Simulation summary

SrAl2ZrO6 (space group P4/mmm) was studied in SevenNet-l3i5 (machine-learned potential), where its K_0 equals 188 GPa.
Within MACE-MPA-0 (machine-learned potential), Sc5In2N7 (space group R-3m) is found to have a K_0 of 179 GPa.
Within PET-MAD-S 1.6 (machine-learned potential), In2GaP2Bi (space group P3m1) is found to have a K_0 of 56 GPa.
Within r2SCAN, zinc-blende Si0.5Ge0.5 (space group F-43m) is found to have a K_0 of 84 GPa.